DFT results

We ran r²SCAN on AuMg2 (#62) and found that its solar absorptance of a flat surface is 18 %, its −Re(ε)/Im(ε) at a wavelength of 633 nm is 1.57, its reflectance R at λ = 633 nm is 80 % and its daylight transmittance at a film thickness of 10 nm is 28 %.

We ran r²SCAN on NiSi2Y (#63) and found that its solar absorptance of a flat surface is 46 %, its −Re(ε)/Im(ε) at a wavelength of 633 nm is 0.00 and its reflectance R at λ = 633 nm is 48 %.

We ran r²SCAN on Pd2Te (#129) and found that its solar absorptance of a flat surface is 39 %, its −Re(ε)/Im(ε) at a wavelength of 633 nm is 0.45, its reflectance R at λ = 633 nm is 56 % and its daylight transmittance at a film thickness of 10 nm is 39 %.

We ran r²SCAN on SrAu (Pm-3m) and found that its solar absorptance of a flat surface is 37 %, its −Re(ε)/Im(ε) at a wavelength of 633 nm is 0.88, its reflectance R at λ = 633 nm is 56 %, its daylight transmittance at a film thickness of 10 nm is 66 %, its difference in %R between polarizations (λ = 633 nm) is 0 points and its intermediate principal plasma energy normalized to the largest is 1.